Crystal	System	Theory	Remark	TS energy shift, covered minus clean surface, gas-referenced [eV]
ethyl-to-ethylidene step CpRu(CO)2Et* → CpRu(CO)2(CHCH3)* + H* on Ru(10$\bar{1}$5) with a precoverage of 8.9 CO per square nanometre	1.69 nm² cell	r2SCAN+rVV10//rev-vdW-DF2	the same calculation in rev-vdW-DF2 missed its lab check on clean surfaces' barriers; it binds differently on the clean surface; the top lies below the separated reactants or products	0.28
the reaction N2H4* → 2 NH2* on Mo(110) precovered with 1.1 C6H6 per nm²	1.75 nm² cell	rev-vdW-DF2	this method missed its lab check on clean surfaces' barriers; the clean surface's cell may differ in width	0.34